Formula, Symmetry, Case, Functional, Result
ordered Ga0.25Al0.75P0.5As0.5, Pm, "+2.4% [001] uniaxial strain, lateral dimensions fixed", DFT-PBEsol, calculated band gap 1.1 eV
ordered HgS0.25Se0.75, P3m1, -, DFT-PBEsol, elastic constant C44 11.86 GPa; Poisson's ratio (Hill average) 0.378; longitudinal speed of sound in a polycrystal 3.008 km/s; transverse speed of sound in a polycrystal 1.331 km/s; elastic Debye temperature 147.0 K